amorphous InZnO_x (In/Zn = 1/3), Zn atom (neighbours O at 2.00, 2.05, 2.05 and 2.06 Å; nearest metal Zn at 2.59 Å; 2.32 Å from the defect) at an O vacancy (charge +1; the missing O was bonded to 2 In and 2 Zn; nearest metals Zn at 1.8 Å, Zn at 2.3 Å, In at 2.4 Å, In at 2.6 Å and Zn at 2.8 Å) by r²SCAN (remark: not checked against measurements; a learned potential made the glass; it may ionize in a larger cell; the isotropic part lacks core polarization; this form is never the stable one in HSE06) -> isotropic ⁶⁷Zn hyperfine coupling 85.0 MHz, principal ⁶⁷Zn hyperfine value (smallest in size) 78.0 MHz, principal ⁶⁷Zn hyperfine value (middle in size) 83.0 MHz, principal ⁶⁷Zn hyperfine value (largest in size) 94.0 MHz
amorphous In-Ga oxide (In:Ga = 1:2), In atom (bonded to 6 O at 2.07 to 2.39 Å), defect-free, quenched sample 1 by HSE06 on r2SCAN geometries (remark: such values missed their lab check, which had only other elements; a learned potential made the glass) -> quadrupole coupling C_Q of ¹¹⁵In 251 MHz
Ir(111), with a quarter layer of O in fcc hollows (2×2), C atom (bonded to 3 H and N; C-N 1.36 Å; one of 2 alike) of intact adsorbed HfCp(NMe2)3, coverage 0.98 per nm² by r2SCAN+rVV10 -> shortest bond length C-H 1.09 Å, longest bond length C-H 1.27 Å, height above the adsorbate-free surface's top heavy atom 1.7 Å
gaseous GaF3(py)⁺, doublet, in loosely held pieces, cation of: trifluoro(pyridine)gallium by ωB97X-D3(BJ) -> zero-point energy 2.588 eV
elementary step HCN* → CN* + H* at the Co/Si-terminated (100) surface of CoSi by harmonic transition-state theory on RPBE//rev-vdW-DF2 -> log10 of the forward rate constant in s⁻¹ (200 °C) 7.4, log10 of the forward rate constant in s⁻¹ (300 °C) 8.4, log10 of the forward rate constant in s⁻¹ (400 °C) 9.1, log10 of the backward rate constant in s⁻¹ (300 °C, per site at unit coverages) 8.4, log10 of the reaction probability per collision from the gas (300 °C) -2.7
carbon–cadmium neutral-atom pair in isolation, most stable electronic state found within the spin-unrestricted approach by scalar-relativistic r2SCAN -> net number of unpaired spins (0.15 Å apart) 2, net number of unpaired spins (0.2 Å apart) 2, net number of unpaired spins (0.25 Å apart) 2, net number of unpaired spins (0.3 Å apart) 2, net number of unpaired spins (0.35 Å apart) 2, net number of unpaired spins (0.4 Å apart) 2
Ni(CO)3* → Ni(CO)2* + CO* on Si-terminated NiSi2(111) by rev-vdW-DF2 (remark: the saddle has no imaginary mode on a rigid slab) -> Ni-C distance in the transition state (breaking bond) 2.64 Å, net Bader charge on the adsorbate in the transition state -0.50 e, zero-point correction to the forward barrier -0.02 eV
low-density amorphous InGaZnO4 (5.24 g/cm³), In atom (neighbours O at 2.07, 2.07, 2.11, 2.12 and 2.32 Å; nearest metal Zn at 2.96 Å; 5.73 Å from the defect) at an O vacancy holding one H (charge 0; as H on metal; the missing O was bonded to 2 In and 2 Zn; nearest metals In at 2.1 Å, Zn at 2.4 Å, In at 2.4 Å, Zn at 2.6 Å and Ga at 4.1 Å) by LAK on r2SCAN geometries (remark: not checked against measurements; a learned potential made the glass; the isotropic part lacks core polarization; this form is never the stable one in HSE06) -> isotropic ¹¹⁵In hyperfine coupling 75.2 MHz, principal ¹¹⁵In hyperfine value (smallest in size) 72.3 MHz, principal ¹¹⁵In hyperfine value (middle in size) 72.9 MHz, principal ¹¹⁵In hyperfine value (largest in size) 80.4 MHz
the fcc Rh(111) / about 10 Å of melt-quenched TaN / fcc Rh(111) junction, the lowest in energy of 3 small samples, listed from the bottom up, close-packed rows parallel, the two leads twinned by RPBE (remark: the same calculation in r2SCAN missed its lab check; a learned potential made the glass; the film is partly ordered) -> rigid work of separation (at the weakest rigid cut) 2.78 J/m², relaxed work of separation (at the weakest rigid cut) 2.67 J/m², rigid work of separation (between the lower Rh and the TaN) 4.80 J/m², rigid work of separation (between the TaN and the upper Rh) 5.48 J/m²
4H-SiC:Ga (P63mc, 1.56% of Si sites, [Ga] = 7.6×10²⁰ cm⁻³), periodic supercell, dopant charge state q = 0, h site next to 4 C, undoped r2SCAN cell parameters, site point group 3m, SOC not included by LAK on r2SCAN geometries (remark: not checked against measurements; another form is close in energy, and other methods may prefer it) -> band velocity relative to the undoped band's (corrected for the array's band folding, at the Fermi surface) 0.92, spectral weight kept by the unfolded band (at the Fermi surface) 71 %, share of the band on Ga (at the Fermi surface) 5.1 %, share of the band on the replaced atom before doping (at the Fermi surface) 0.4 %
gaseous tris(tert-butoxy)(hydroxy)silane (Si(OH)(OtBu)3), O atom (bonded to C and Si; one of 3 alike), free molecule by PBEsol ΔSCF on r2SCAN+rVV10 geometries -> core-level O 1s binding energy (from the vacuum level, calibrated to one measured line) 537.24 eV, core-level O 1s binding-energy shift (relative to O bonded to 2 H in gaseous H2O) -2.66 eV
bare Mo(110), surface Mo atom (bonded to 10 Mo, and to 2 C of the adsorbate; 0.1 Å above the adsorbate-free surface's top heavy atom; one of 2 alike) beside intact adsorbed RuCp2, coverage 0.89 per nm² by PBEsol ΔSCF on r2SCAN+rVV10 geometries (remark: its lab check passed, but had no case like this; partly dissociated, with a bond stretched by over 18%) -> core-level Mo 3d5/2 binding energy (from the Fermi level, calibrated to one measured line) 227.77 eV, core-level Mo 3d5/2 binding-energy shift (relative to the substrate's own line) -0.13 eV